Computed values

[LAK on r2SCAN geometries] a-In–Ga–Zn–O with cation ratio In:Ga:Zn = 1:4:1, O atom (bonded to 1 In, 1 Ga and 1 Zn at 1.83 to 2.00 Å), pristine, quenched model 7 (remark: such values missed their lab check; a learned potential made the glass): ¹⁷O quadrupole coupling constant (C_Q) = 5.33 MHz
[r2SCAN with semicore states] amorphous In-Ga oxide (In:Ga = 3:1), O atom (bonded to 3 In and 1 Ga at 1.98 to 2.18 Å), defect-free, quenched sample 8 (remark: such values missed their lab check; a learned potential made the glass): ¹⁷O quadrupole coupling constant (C_Q) = -1.13 MHz
[HSE06 on r2SCAN geometries] amorphous In-Ga oxide (In:Ga = 2:1), O atom (bonded to 1 In and 2 Ga; 3.82 Å from the defect) at an O vacancy (charge 0; the missing O was bonded to 1 In and 2 Ga; nearest metals Ga at 1.5 Å, In at 2.1 Å, Ga at 2.1 Å, In at 3.0 Å and In at 3.5 Å) (remark: such values missed their lab check; a learned potential made the glass): ¹⁷O quadrupole coupling constant (C_Q) = 6.23 MHz
[r2SCAN with semicore states] a-In–Ga–Zn–O with cation ratio In:Ga:Zn = 1:3:6, O atom (bonded to 1 In and 3 Zn at 1.92 to 2.13 Å), pristine, quenched model 5 (remark: such values missed their lab check; a learned potential made the glass): ¹⁷O quadrupole coupling constant (C_Q) = -1.84 MHz